DFT results

triclinic B$_2$F$_7$Ga [P1] by r2SCAN+rVV10 => heat of formation -2.78 eV per atom
tetragonal In$_2$MgTe [P4/mmm] by r2SCAN+rVV10 => calculated energy gap 0.00 eV
trigonal Pb$_2$S$_3$Sr [P$\bar{3}$m1] by DFT (r2SCAN) => m*$_{DOS}$,e 0.31 m0, m*$_e$ along the lightest axis 0.23 m0, largest principal value of the conduction-band effective mass tensor 0.71 m0, energy of the next band above the CBM at the same k-point, relative to the CBM 1.45 eV, m*$_{DOS}$,h 0.34 m0, effective hole mass m$_h$* along the direction of smallest mass 0.31 m0
monoclinic N$_2$NaNb [P2/c] by DFT (r2SCAN) => heat of formation -1.00 eV per atom
hexagonal ordered K$_{0.5}$Na$_{0.5}$Te [P6$_3$/mmc] by r2SCAN+rVV10, averaged at 300 K => average effective mass of holes 1.07 m0
orthorhombic B$_2$BeC$_2$ [Pmmn] by PBEsol, quasi-harmonic to first order => direction-averaged linear CTE at room temperature from PBEsol 3.3 ppm/K, linear thermal expansivity α averaged from 300 K to 1000 K using the PBEsol functional 5.7 ppm/K, average Grüneisen parameter at room temperature (PBEsol) 0.68, thermal pressure coefficient αK_T at room temperature (PBEsol) 1.64 MPa/K
tetragonal O$_2$PbZn [P4mm] by DFT (r2SCAN) => m*$_{DOS}$,h 2.94 m0, VB1–VB2 splitting at the VBM 1.18 eV, smallest energy separation to the next band among states near the valence band maximum 1.07 eV
monoclinic BrIN [C2/m] by r2SCAN+rVV10 => magnetic moment 0.00 μB/atom